{"formula": "SrIn2I4 (110)", "sg": "C2/m, monoclinic", "case": "13.3 Å film", "xc": "r2SCAN-L", "remark": "doubtful: it includes the strain energy of another functional's geometry", "specific surface energy [J/m2]": 0.2}
{"formula": "Cu2SnS3 (100)", "sg": "Cmc2_1, orthorhombic", "case": "11.4 Å film", "xc": "PET-MAD-S 1.6 (machine-learned potential)", "specific surface energy [J/m2]": 0.3}
{"formula": "SrPdSb (11-20)", "sg": "P-6m2, hexagonal", "case": "6.8 Å film", "xc": "PET-OMat-S (machine-learned potential)", "specific surface energy [J/m2]": 0.8}
{"formula": "Mo5Al3 (001)", "sg": "I4/mcm, tetragonal", "case": "8.8 Å film", "xc": "GGA-PBEsol", "specific surface energy [J/m2]": 2.5}
{"formula": "NaCoF3 (100)", "sg": "Pnma, orthorhombic", "case": "5.6 Å film", "xc": "HSE", "remark": "not the ground state", "specific surface energy [J/m2]": 0.5}
{"formula": "Ba2AuP (110)", "sg": "Fm-3m, cubic", "case": "11.0 Å film", "xc": "GGA-PBEsol", "specific surface energy [J/m2]": 0.5}
{"formula": "Y2Fe3Si (10-10)", "sg": "P6_3/mmc, hexagonal", "case": "8.8 Å film", "xc": "GGA-PBEsol", "specific surface energy [J/m2]": 1.7}
{"formula": "Nb4W3 (0001)", "sg": "R-3m, rhombohedral", "case": "6.5 Å film", "xc": "r²SCAN", "specific surface energy [J/m2]": 3.6}
{"formula": "Ga3PAs2", "sg": "C2221", "case": "(110) surface, 5.3 Å film", "xc": "GGA-PBEsol", "remark": "doubtful: the cells may differ in a second way, such as a distortion that only some of them made, so their differences needn't come from the stated change", "specific surface energy [J/m2]": 0.9}
{"formula": "RbK2H2F (110)", "sg": "I4/mmm, tetragonal", "case": "11.2 Å film", "xc": "revTPSS", "remark": "doubtful: it includes the strain energy of another functional's geometry", "specific surface energy [J/m2]": 0.1}
{"formula": "YCuPb", "sg": "P63mc", "case": "(10-10) surface, 3.9 Å film", "xc": "r2SCAN+rVV10", "remark": "doubtful: it includes the strain energy of another functional's geometry", "specific surface energy [J/m2]": 1.4}
{"formula": "Sr2ZnGeN (010)", "sg": "P2_1/m, monoclinic", "case": "7.5 Å film", "xc": "HISS", "remark": "doubtful: it includes the strain energy of another functional's geometry", "specific surface energy [J/m2]": 0.9}
{"formula": "Pt2Ag3 (10-11)", "sg": "R-3m, rhombohedral", "case": "7.2 Å film", "xc": "HSE12s", "remark": "doubtful: it includes the strain energy of another functional's geometry", "specific surface energy [J/m2]": 1.3}
{"formula": "Ta5WMo4", "sg": "P4/mmm", "case": "(110) surface, 9.0 Å film", "xc": "HISS", "remark": "doubtful: it includes the strain energy of another functional's geometry", "specific surface energy [J/m2]": 3.2}
{"formula": "In3Ga2As4Sb", "sg": "Cm", "case": "(010) surface, 6.4 Å film", "xc": "r2SCAN+SOC", "remark": "doubtful: it includes the strain energy of another functional's geometry", "specific surface energy [J/m2]": 0.6}
{"formula": "Mg2Zn3S5", "sg": "Imm2", "case": "(100) surface, 5.8 Å film", "xc": "GGA-PBEsol", "specific surface energy [J/m2]": 0.6}
{"formula": "SrAs (100)", "sg": "Immm, orthorhombic", "case": "13.7 Å film", "xc": "PET-OMAD-S (machine-learned potential)", "specific surface energy [J/m2]": 0.6}
{"formula": "ZrIr2", "sg": "I41/amd", "case": "(001) surface, 18.5 Å film", "xc": "r²SCAN", "specific surface energy [J/m2]": 2.6}
{"formula": "Mg3RhCu2In3 (10-10)", "sg": "P-62m, hexagonal", "case": "13.1 Å film", "xc": "SOGGA", "remark": "doubtful: it includes the strain energy of another functional's geometry", "specific surface energy [J/m2]": 1.0}
{"formula": "Ba2AuCuAs2", "sg": "P-6m2", "case": "(11-20) surface, 8.8 Å film", "xc": "GGA-PBEsol", "specific surface energy [J/m2]": 0.7}
{"formula": "Hf2CN4 (10-11)", "sg": "P-3m1, trigonal", "case": "8.5 Å film", "xc": "HISS+SOC", "remark": "doubtful: it includes the strain energy of another functional's geometry", "specific surface energy [J/m2]": 1.0}
{"formula": "LaCrAs2 (11-20)", "sg": "R-3m, rhombohedral", "case": "8.0 Å film", "xc": "HSE", "remark": "doubtful: it includes the strain energy of another functional's geometry", "specific surface energy [J/m2]": 1.1}
{"formula": "LaSnO (100)", "sg": "P4/nmm, tetragonal", "case": "10.1 Å film", "xc": "HSE", "remark": "doubtful: it includes the strain energy of another functional's geometry", "specific surface energy [J/m2]": 0.7}
{"formula": "Al2BP2As (11-20)", "sg": "P3m1, trigonal", "case": "7.4 Å film", "xc": "TPSS", "remark": "doubtful: it includes the strain energy of another functional's geometry", "specific surface energy [J/m2]": 0.8}
{"formula": "Sc6SiS5 (010)", "sg": "C2/m, monoclinic", "case": "16.5 Å film", "xc": "r²SCAN", "specific surface energy [J/m2]": 1.1}
{"formula": "Y3GeTe2 (100)", "sg": "Immm, orthorhombic", "case": "4.2 Å film", "xc": "HSE", "remark": "doubtful: it includes the strain energy of another functional's geometry", "specific surface energy [J/m2]": 0.9}
{"formula": "avogadrite (KBF4)", "sg": "Pnma, orthorhombic", "case": "(100) surface plane, 8.6 Å film", "xc": "HSE", "specific surface energy [J/m2]": 0.2}
{"formula": "Au2AgIn (100)", "sg": "I-4m2, tetragonal", "case": "6.1 Å film", "xc": "r²SCAN", "specific surface energy [J/m2]": 0.9}
{"formula": "Cs2SnBrI3 (100)", "sg": "Immm, orthorhombic", "case": "5.8 Å film", "xc": "r2SCAN+D3(BJ)", "remark": "doubtful: the k-mesh, or the interpolation on it, may be too coarse", "specific surface energy [J/m2]": 0.1}
{"formula": "CaLa2Ni4Ga2 (110)", "sg": "C2/m, monoclinic", "case": "7.6 Å film", "xc": "GGA-PBEsol", "specific surface energy [J/m2]": 1.3}
{"formula": "Ag2GaS3 (010)", "sg": "Cc, monoclinic", "case": "12.0 Å film", "xc": "PET-OMat-S (machine-learned potential)", "specific surface energy [J/m2]": 0.3}
{"formula": "Zr2NiAsP (11-20)", "sg": "P6_3/mmc, hexagonal", "case": "7.6 Å film", "xc": "PET-OMat-S (machine-learned potential)", "specific surface energy [J/m2]": 1.7}